Computed values

[rev-vdW-DF2] reaction Ir(C2H4)2Cp(g) + 5/4 CH3OH(g) → Ir(s) + 9/2 C2H4(g) + 5/4 CO(g) (remark: this method missed its lab check, putting depositions too far uphill): reaction energy (electronic) = 1.78 eV, reaction free energy at 200 °C with each gas at 1 bar = -1.22 eV, reaction free energy at 300 °C with each gas at 1 bar = -1.78 eV, reaction free energy at 400 °C with each gas at 1 bar = -2.33 eV
[ωB97M-V//ωB97X-D3(BJ)] the gas-phase dissociation BMe2(NEtMe)⁺ → BMe(NEtMe) + CH3⁺ (remark: not checked against measurements): E_diss at 0 K = 5.87 eV
[CCSD(T)//ωB97X-D3(BJ)] the gas-phase dissociative ionization e⁻ + SiH2(OMe2) → SiH2 + Me2O⁺ + 2 e⁻ (remark: not checked against measurements): reaction threshold energy from thermochemistry at 0 K = 10.74 eV
[r²SCAN-D4//rev-vdW-DF2] sublimation 1/2 In2(CH2SiMe3)4(OiPr)2(s) → InC11H29OSi2(g) (CH2SiMe3 has SMILES C[Si](C)(C)[CH2-]), molecular crystal, space group P-1, 2 formula units per primitive cell (remark: the same calculation in rev-vdW-DF2 missed its lab check on differences between like compounds): static sublimation energy without vibrational contributions = 176.4 kJ mol⁻¹, latent heat of sublimation at 298 K, estimated by subtracting 2RT from the static energy = 171.5 kJ mol⁻¹